Calculated properties

Y<sub>3</sub>Mn<sub>2</sub>Ni<sub>7</sub> (No. 166) / r2SCAN / calculated band gap E<sub>g</sub>: 0.00 eV
BaAg<sub>2</sub>SiTe<sub>2</sub>S<sub>2</sub> (No. 5) / HSE06 / calculated band gap E<sub>g</sub>: 1.52 eV
K4PH (C2/c) / HSE06 / calculated band gap E<sub>g</sub>: 1.20 eV
EuTa<sub>6</sub>O<sub>16</sub> (No. 38) / HSE06 / calculated band gap E<sub>g</sub>: 1.01 eV
Li(NH3)2NH2 (C2221) / HSE06 / calculated band gap E<sub>g</sub>: 4.19 eV
CuGeF<sub>6</sub> (No. 14) / HSE06 / calculated band gap E<sub>g</sub>: 4.61 eV
VRh<sub>2</sub>Pt<sub>3</sub> (No. 70) / r2SCAN / calculated band gap E<sub>g</sub>: 0.00 eV
NaNdP<sub>2</sub>S<sub>6</sub> (No. 2) / HSE06 (remark: 4f levels left out) / calculated band gap E<sub>g</sub>: 3.58 eV
Y<sub>2</sub>PdPtGa<sub>4</sub> (No. 38) / r2SCAN / calculated band gap E<sub>g</sub>: 0.00 eV
Y2Bi2O7 (P21) / HSE06 / calculated band gap E<sub>g</sub>: 2.36 eV
Zn<sub>4</sub>SeS<sub>3</sub> (No. 160) / GW (G0W0 from r2SCAN) / calculated band gap E<sub>g</sub>: 3.10 eV
vaterite CaCO<sub>3</sub> (Ama2 model) / HSE06 / calculated band gap E<sub>g</sub>: 6.62 eV